Crystal	Space group	Theory	Remark	Top optical phonon [cm-1]
In2RuAlO6	R-3	MACE-MPA-0 (machine-learned potential)	without LO-TO splitting	589
tetragonal La$_2$Cu$_4$P$_3$	I$\bar{4}$m2	HSE06	without LO-TO splitting	362